rhombohedral Ta2Nb2MoC5 [No. 166], +3% biaxial strain in the (0001) plane by PET-MAD-S 1.6 (machine-learned potential) -> volume 11 Å³ per atom
trigonal ScTaFe4 [No. 164] by PBE -> volume 14 Å³ per atom
orthorhombic TiNbO4 [No. 65] by PBE -> volume 11 Å³ per atom
Lu4Ag2LiCuS8 [Cm], -0.75% biaxial strain in the (001) plane by PET-MAD-S 1.6 (machine-learned potential) -> volume 21 Å³ per atom